DFT results

Ni3AgSi6 (R-3m)
functional: r²SCAN
reflectivity at 450 nm: 46 %
reflectivity at 550 nm: 50 %
reflectivity at 633 nm: 49 %
reflectivity at 650 nm: 49 %

monoclinic GaInIrCa (C2/m)
functional: r²SCAN
minimum iridium–gallium bond distance d$_{min}$: 2.52 Å
minimum iridium–indium bond distance d$_{min}$: 2.79 Å
minimum calcium–iridium bond distance d$_{min}$: 2.95 Å

monoclinic Fe$_5$O$_8$ (C2/m)
functional: r2SCAN+U
VBM offset between the two spin channels: 0.32 eV
absolute difference between majority- and minority-spin CBM energies: 1.06 eV

KAgZnBr4 (P21/m)
functional: r2SCAN+rVV10
electron density-of-states effective mass: 0.32 mₑ
CB effective density of states at room temperature: 4.6e+18 cm⁻³
spacing of the two lowest CBs: 1.06 eV
hole mass: 2.3 mₑ
m*$_{DOS}$,h: 6.2 mₑ
effective density of states at the valence band edge at room temperature: 3.8e+20 cm⁻³

triclinic RuHg$_2$RbBr$_8$ (P$\bar{1}$)
functional: r2SCAN+rVV10
effective density of states at the valence band edge at room temperature: 2.4e+20 cm⁻³
energy separation to the next valence band of the same spin: 0.25 eV
absolute VBM↑–VBM↓ separation: 0.26 eV

monoclinic AlGaHgTe$_2$Se$_2$ (C2)
functional: r2SCAN+rVV10
minimum aluminum–selenium bond distance d$_{min}$: 2.41 Å
minimum gallium–selenium bond distance d$_{min}$: 2.43 Å
minimum gallium–tellurium bond distance d$_{min}$: 2.62 Å
minimum mercury–selenium bond distance d$_{min}$: 2.73 Å

CaZnAl (R-3m)
functional: r²SCAN
g(E$_F$): 0.42 per eV per atom

Cd2SiTe4 (I-42m)
functional: r2SCAN+rVV10
mean Bader effective charge Q$_B$ of Cd: 0.58 e
mean Bader effective charge Q$_B$ of Si: 0.94 e
mean Bader effective charge Q$_B$ of Te: -0.52 e